{"compound": "PdP2O6", "space_group": "Pmna", "system": "-1.5% uniaxial deformation along [100]", "method": "DFT-r2SCAN", "calculated electronic band gap [eV]": 2.2}
{"compound": "HfInN2", "space_group": "P4/mmm", "method": "DFT-HSE06", "density of states N(E) averaged over approximately EF ± 0.4 eV [states/eV per atom]": 0.226, "highest Gamma-point phonon wavenumber of the calculated cell [1/cm]": 513.3, "E_mix (ref. HfN and InN, both Fm-3m) [meV atom⁻¹]": 197.8}
{"compound": "HfTiSi2O8", "space_group": "I-4m2", "method": "PET-OMAD-S (machine-learned potential)", "Hill-averaged shear modulus GH [GPa]": 107.0, "E_VRH [GPa]": 277.4, "highest Gamma-point phonon wavenumber of the calculated cell [1/cm]": 1045, "E_mix (ref. HfSiO4 and TiSiO4, both I41/amd) [meV atom⁻¹]": 15.75, "Poisson's ratio (Voigt–Reuss–Hill average)": 0.296, "speed of sound (longitudinal, polycrystalline) [km/s]": 8.150}
{"compound": "BiSb3SeTe5", "space_group": "Pm", "method": "r2SCAN+D4+SOC", "cell volume per atom [Å³/atom]": 33}
{"compound": "Y2NiAg", "space_group": "Amm2", "method": "BLYP", "density of states N(E) averaged over approximately EF ± 0.2 eV [states/eV per atom]": 0.717, "mean Fermi speed [10⁵ m/s]": 4.002}
{"compound": "NiAsS4", "space_group": "C2/m", "method": "DFT (LDA)", "K0 [GPa]": 51}
{"compound": "TiB", "space_group": "I41/amd", "method": "HISS", "density of states N(E) averaged over approximately EF ± 0.2 eV [states/eV per atom]": 0.302}
{"compound": "CuNiGe4", "space_group": "R-3m", "method": "revTPSS", "density of states N(E) averaged over approximately EF ± 0.2 eV [states/eV per atom]": 0.363}